First-principles data

With rev-vdW-DF2, we obtain for Mo(NH)F2* → MoF2* + NH* on the Mo/N-terminated β-Mo2N(001) surface a stretched Mo-N bond length in the TS geometry (bond breaking) of 2.76 Å, an abs(ν_imag) at the TS, rigid slab of 192 cm-1, a net QTAIM charge on the adsorbate in the transition state of -0.99 e and an E_ZPE(TS) − E_ZPE(IS) of -0.06 eV. Calculations on the band of the bend of OH bonded to two Al (mixed with the bend of OH bonded to two Al and Hf; the highest in wavenumber of 4 such; one mode per cell) at the reacting site after the step O-H* + Hf(MeCp)2Me(OMe) → O-Hf(MeCp)2(OMe)* + CH4 on (0001)-oriented α-Al2O3 with a hydroxylated surface (15.3 bridging OH sites/nm²) (1.4 nm² surface cell) with PBEsol (remark: not checked against measurements; the product may have lower forms) yield an infrared intensity per cell for polarization perpendicular to the surface of 1.8 km/mol.